Crystal; Symmetry; System; Method; Remark; Conduction band minimum below the vacuum level [eV]; measured
ZnSiO3; R3m; (11-20)-oriented surface, film thickness 7.8 Å; DFT-r2SCAN; -; 3.90; -
ordered AlP0.25As0.75; P3m1; (11-20)-oriented surface, film thickness 6.0 Å; DFT (LDA); -; 4.55; -
ordered Mg0.5Hg0.5Te; P3m1; (11-20)-oriented surface, film thickness 6.9 Å; DFT-PBEsol; -; 3.76; -
RbAg3Se2; C2/m; (100)-oriented surface, film thickness 15.0 Å; SCAN+rVV10; -; 3.84; -
AgTl2CrCl6; C2/m; (010) surface, 13.8 Å film; DFT-HSE06; -; 4.71; -
HfO2; Pbcn; (001)-oriented surface, film thickness 10.4 Å; r²SCAN+D3(BJ); -; 2.71; HfO2 (phase not stated): electron affinity = 2.7 eV
Cs2TlVSe4; I-42m; (001)-oriented surface, film thickness 11.5 Å; DFT-HSE06; -; 3.58; -
ScBr2I; C2/m; 2D form, 2 monolayers; HISS; -; 3.59; -
SrO2; Immm; (100)-oriented surface, film thickness 14.7 Å; DFT-HSE06; -; 0.81; -
In4GaNAs4; I-4; (100) surface, 18.2 Å film; DFT-HSE06; -; 4.20; -
Sc2SbAsSTe5; -; 2D form; DFT-r2SCAN; doubtful; 4.66; -
ordered Cd0.8Hg0.2S0.4Se0.6; R3m; (11-20)-oriented surface, film thickness 4.2 Å; HSE12; -; 3.52; -